First-principles data

| compound | space group | functional | result |
|---|---|---|---|
| C28H37N3O9 | #1 | r2SCAN+rVV10 | E_hull 162 meV/atom; cohesive energy Ec 4.76 eV/atom; calculated density 1.47 g/cm3 |
| GaGeBr5 | Cc | r2SCAN+rVV10 | minimum gallium–bromine bond distance d_min 2.30 angstrom; minimum germanium–bromine bond distance d_min 2.35 angstrom |
| intermetallic Mn2Ru | #63 | DFT-r2SCAN | free-carrier plasma energy without interband screening 3.34 eV; lowest unscreened intraband plasma energy over electric-field directions 2.62 eV; percentage of solar radiation absorbed by an opaque slab 39 %; luminous transmittance of a 10 nm thick film 15 %; bandwidth of hyperbolic dispersion 0.00 eV; average interband ε₂ between 800 and 2500 nm 45 |
| Sb2 Se1 | #35 | r2SCAN+rVV10 | bandwidth of hyperbolic dispersion 0.00 eV; average interband ε₂ between 800 and 2500 nm 41 |
| Sc2PtGe2 (scandium platinum germanide) | #127 | DFT-r2SCAN | magnitude of CQ(Ge) 47.5 MHz; highest-frequency Ge NQR line 7.72 MHz |
| intermetallic SrPd2GaAl | #129 | DFT-r2SCAN | Sr 4d projected DOS at the Fermi level (states/eV per Sr atom) 0.45; Pd 4d projected DOS at the Fermi level (states/eV per Pd atom) 0.20; Ga 4s projected DOS at the Fermi level (states/eV per Ga atom) 0.048; Ga 4p projected DOS at the Fermi level (states/eV per Ga atom) 0.61; Al 3p projected DOS at the Fermi level (states/eV per Al atom) 0.49 |
| Cu2NiSnSe4 (copper nickel tin selenide) | #1 | DFT-r2SCAN | minimum nickel–selenium bond distance d_min 2.37 angstrom; minimum copper–selenium bond distance d_min 2.39 angstrom; minimum tin–selenium bond distance d_min 2.59 angstrom |
| BaCaGa | I4mm | DFT-r2SCAN | magnetic moment 0.0 μB/atom |
| Y4Si7 (yttrium silicide) | #25 | DFT-r2SCAN | occupation n_4d per Y atom 2.3; centroid of the occupied Y 4d PDOS (EF = 0) -2.85 eV; occupation n_3p per Si atom 2.9; centroid of the occupied Si 3p PDOS (EF = 0) -4.10 eV |
| Li3CuHf2Se6 (lithium copper hafnium selenide) | #12 | DFT-r2SCAN | minimum hafnium–selenium bond distance d_min 2.67 angstrom; minimum copper–selenium bond distance d_min 2.71 angstrom; minimum lithium–selenium bond distance d_min 2.72 angstrom |
| intermetallic Ta2Mn3Sn | #194 | DFT-r2SCAN | B0 134 GPa |
| HgCd3Cl8 (mercury cadmium chloride) | #166 | r2SCAN+rVV10 | heat of formation -1.3 eV/atom |
| CrIrO4 (chromium iridium oxide) | #65 | r2SCAN+U | wavelength of the dip in reflectivity 510 nm; reflectance at the dip 16 % |
| intermetallic La4AgZn | #123 | DFT-r2SCAN | 11 component of the elastic stiffness tensor in Voigt notation 64.1 GPa; 12 component of the elastic stiffness tensor in Voigt notation 22.3 GPa; 13 component of the elastic stiffness tensor in Voigt notation 26.5 GPa; 33 component of the elastic stiffness tensor in Voigt notation 49.7 GPa; 44 component of the elastic stiffness tensor in Voigt notation 28.3 GPa; 66 component of the elastic stiffness tensor in Voigt notation 20.7 GPa |
| intermetallic LaRuIn2 | #63 | DFT-r2SCAN | plasma frequency 3.69 eV; RMS Fermi velocity 5.46 ×10⁵ m/s; ρ·λ 20.9 ×10⁻¹⁶ Ω m²; lowest plasma frequency ωp 2.06 eV; maximum Drude plasma frequency 4.43 eV; ρλ product along the best axis 14.7 ×10⁻¹⁶ Ω m² |
| Na2 P2 Pd1 Si1 | #72 | DFT-r2SCAN | E_hull 91 meV/atom; cohesive energy Ec 3.43 eV/atom; calculated density 3.71 g/cm3 |
| In2Ga4Al | Cmmm | DFT-r2SCAN | occupation n_4p per Ga atom 1.8; centroid of the occupied Ga 4p PDOS (EF = 0) -4.30 eV; occupation n_3p per Al atom 1.9; centroid of the occupied Al 3p PDOS (EF = 0) -4.81 eV |
| C12H28BrN | I-4 | r2SCAN+rVV10 | Vzz at the N nucleus 0.132 ×10²¹ V/m²; electric field gradient asymmetry η at the nitrogen nucleus 0.00; magnitude of CQ(N) 0.065 MHz; highest-frequency N NQR line 0.049 MHz; Vzz at the Br nucleus 0.20 ×10²¹ V/m²; electric field gradient asymmetry η at the bromine nucleus 0.00 |
| Ba2PdPt3As4 (barium palladium platinum arsenide) | #115 | DFT-r2SCAN | g(EF) 0.57 per eV per atom |
| CsNaPdSb2 (cesium sodium palladium antimonide) | #63 | r2SCAN+rVV10 | electron effective mass mn* (density of states) 3.6 m₀; effective conduction band density of states (300 K) 1.7e+20 per cm³; energy separation to the next conduction band 0.00 eV; effective hole mass 0.78 m₀; hole density-of-states effective mass 2.1 m₀; effective density of states in the valence band at 300 K 7.5e+19 per cm³ |
| LaCoGe3 (lanthanum cobalt germanide) | #107 | DFT-r2SCAN | volume-specific absorption cross-section σ_abs/V of a small sphere in H₂O (400–700 nm) 12 μm²/μm³; volume-specific absorption cross-section σ_abs/V of a small sphere in H₂O (700–1350 nm) 3.7 μm²/μm³ |
| Rb2KPuCl6 (rubidium potassium plutonium chloride) | #14 | r2SCAN+rVV10 | electron effective mass mn* (density of states) 21 m₀; effective conduction band density of states (300 K) 2.5e+21 per cm³; energy separation to the next conduction band of the same spin 0.00 eV; ΔE from CBM to opposite-spin CBM 1.65 eV; hole density-of-states effective mass 24 m₀; effective density of states in the valence band at 300 K 2.9e+21 per cm³ |
| triclinic Mg2B2O5 | - | DFT-r2SCAN | ⟨V_Bader⟩(Mg) 4.7 Å3; ⟨V_Bader⟩(B) 1.5 Å3; ⟨V_Bader⟩(O) 14.6 Å3 |
| Zr3InC2 MAX phase | - | DFT-r2SCAN | average volume per atom 17 Å³/atom |
| Cs3BiSe3 | P213 | r2SCAN+rVV10 | average volume per atom 42 Å³/atom |
| intermetallic HfTi2Zn9 | #166 | DFT-r2SCAN | calculated band gap with SOC 0.00 eV |
| Bi3In3Se8 (bismuth indium selenide) | #166 | DFT-HSE06 | calculated bandgap 0.0 eV |
| N1 O4 Y1 | #54 | r2SCAN+rVV10 | electron effective mass m* (in-plane) 9.2 m₀; electron effective mass mn* (density of states) 14 m₀; effective conduction band density of states (300 K) 1.4e+21 per cm³; energy separation to the next conduction band 0.00 eV; effective hole mass 2.6 m₀; in-plane mh* 1.7 m₀ |
| AgSbO3 | Fd-3m | DFT-r2SCAN | ⟨V_Bader⟩(Ag) 21.3 Å3; ⟨V_Bader⟩(Sb) 8.8 Å3; ⟨V_Bader⟩(O) 12.7 Å3 |
| Y2NbPt3Ge4 (yttrium niobium platinum germanide) | #115 | DFT-r2SCAN | calculated bandgap 0.0 eV |
| K2TaO3F | I4mm | DFT-r2SCAN | in-plane (ab) electron effective mass 0.32 m₀ |
| Ge2 Se3 Sn1 | #156 | r2SCAN+rVV10 | Pugh's ductility index (B/G) 1.59; longitudinal wave velocity 3.50 km s⁻¹; vt 2.05 km s⁻¹; average sound velocity 2.27 km s⁻¹; Debye temp. 234 K; lower limit of lattice thermal conductivity 0.50 W/m-K |